DFT results

ωB97X-D3(BJ) predicts that gaseous InCl2(OMe)⁺ (doublet, cation of: dichloro(methoxo)indium) has a Hirshfeld spin population on the methoxy ligand of 0.99.